DFT results

At the LDA level, tetragonal Fe$_2$Ni$_{12}$AlGa (I4/mmm, tetragonal) shows a net spin moment of 0.65 μB/atom. At the HISS level, a monoclinic LaCu$_2$F$_6$(010) slab (C2/m, monoclinic) (8.1 Å film) shows a net spin moment of 0.11 μB/atom. According to r2SCAN, a tetragonal Fe$_3$Co$_2$Pd(101) slab (P4/mmm, tetragonal) (10.4 Å film) has a net spin moment of 2.19 μB/atom. At the PBEsol level, GdCuS2 (P21/c) shows a net spin moment of 1.75 μB/atom.